optB86b-vdW run on Fe2CoAl (F-43m), (110) surface, 9.9 Å film finished: density of electronic states g(E) within roughly 0.2 eV on either side of the Fermi level = 0.915 states/eV per atom, DOS spin polarization near E_F = -42.32 %, maximum spin magnetic moment on a single atom = 2.506 Bohr magnetons
HSE06 hybrid DFT run on (10-10)-oriented trigonal TiWP2 surface (P-3m1, no. 164), slab thickness = 11.0 Å (remark: doubtful: it includes the strain energy of another functional's geometry) finished: specific surface energy = 1.8 J m⁻²
DFT (PBEsol) run on tetragonal Nb5Se4 (I4/m, no. 87), Li_Nb (7-fold site), 1 out of 15 finished: substitution energy E_sub = -0.6 eV
HSE06 hybrid DFT run on (10-10)-oriented rhombohedral CaTaN2 surface (R-3m, no. 166), slab thickness = 9.1 Å (remark: doubtful: it includes the strain energy of another functional's geometry) finished: specific surface energy = 2.1 J m⁻²
DFT-LDA run on TiCoAgAl (P4mm), neutral Al-on-Ag antisite, 32-atom cell, from the pure elements (remark: doubtful: it includes the strain energy of another functional's geometry) finished: formation energy E_f = -0.1 eV
MGGAC run on AgAl (R-3m), Sn substituting for Al (next to 3 Ag and 9 Al), 1 in 16 (remark: doubtful) finished: density of electronic states g(E) within roughly 0.4 eV on either side of the Fermi level = 0.257 states/eV per atom
MACE-MPA-0 (machine-learned potential) run on rhombohedral AuCu5Sn6 (R-3, no. 148) finished: average volume per atom = 20 Å³/atom
HSE06 hybrid DFT run on TiNbV (P4/nmm), neutral Nb vacancy, 24-atom cell finished: density of electronic states g(E) within roughly 0.4 eV on either side of the Fermi level = 1.032 states/eV per atom
r2SCAN meta-GGA run on tetragonal Ti2Pt2GaSb (I-42d, no. 122), Sc_Ti, 1 out of 8 finished: calculated maximum bandgap in the neighbourhood of the Fermi energy = 0.880 eV, calculated HOMO-LUMO gap = 0.000 eV
r2SCAN meta-GGA run on orthorhombic La2Au4Ga3Si (C222, no. 21) finished: density of electronic states g(E) within roughly 0.4 eV on either side of the Fermi level = 0.467 states/eV per atom
SevenNet-0 (machine-learned potential) run on monoclinic CuHg2GaTe2S2 (C2, no. 5) finished: transverse acoustic velocity v_T in polycrystalline form = 1.381 km s⁻¹, θ_D from elastic constants = 153.8 K
N12 run on orthorhombic CaSn2S5 (Pmmn, no. 59) (remark: doubtful: it includes the strain energy of another functional's geometry) finished: formation energy = -0.7 eV per atom
r2SCAN+rVV10 run on Tl2Po (P3) finished: formation energy = -0.2 eV per atom
DFT (PBEsol) run on SrMg2PtIn (I4mm), (100) surface, 8.7 Å film finished: calculated E_gap = 0.0 eV
HSE06 hybrid DFT run on Mg2InSbN4 (Pmn21), As substituting for Sb, 1 in 4 (remark: doubtful: it includes the strain energy of another functional's geometry) finished: substitution energy E_sub = -0.7 eV
r2SCAN meta-GGA run on monoclinic GaAlPSb (Pm, no. 6), Zn_Al (site 1 of 3), 1 out of 12 finished: a-axis length = 7.104 Å, cell parameter along the b axis = 4.078 Å, c-axis length = 10.10 Å, average distance from the impurity site to the 4 nearest atoms = 2.477 Å, relative change in volume per atom = -0.451 %
r2SCAN meta-GGA run on Cs4HgP2 (R-3m), (11-20) surface, 9.2 Å film finished: EA = 1.7 eV
DFT (PBEsol) run on (0001)-oriented hexagonal MgAg3 surface (P6_3/mmc, no. 194), slab thickness = 9.5 Å (remark: doubtful) finished: density of electronic states g(E) within roughly 0.2 eV on either side of the Fermi level = 0.345 states/eV per atom
SG4 run on (100)-oriented triclinic LiCl2 surface (P-1, no. 2), slab thickness = 7.0 Å finished: calculated E_g^dir = 3.022 eV
r2SCAN meta-GGA run on (010)-oriented monoclinic MgLu2TiO6 surface (P2_1/c, no. 14), slab thickness = 5.5 Å finished: calculated E_g^dir = 3.745 eV
r2SCAN meta-GGA run on AsSeCl, neutral V_Cl in a sheet, 36 atoms/cell (remark: doubtful) finished: EA = 4.5 eV
r2SCAN meta-GGA run on Be2Hf (P6/mmm) finished: density of electronic states g(E) within roughly 0.2 eV on either side of the Fermi level = 0.487 states/eV per atom, mean magnitude of the group velocity on the Fermi surface = 5.578 10⁵ m/s
HSE06 hybrid DFT run on orthorhombic WMoSe2Te2 (Pmm2, no. 25), neutral V_Te (next to 3 Mo), 24 atoms/cell finished: calculated maximum bandgap in the neighbourhood of the Fermi energy = 0.379 eV, calculated HOMO-LUMO gap = 0.379 eV
SOGGA11-X run on rhombohedral Mg5ZnS5Se (R3, no. 146) (remark: doubtful: it includes the strain energy of another functional's geometry) finished: mixing enthalpy with respect to R3 Zn6S5Se and R3 Mg6S5Se = 9.412 meV atom⁻¹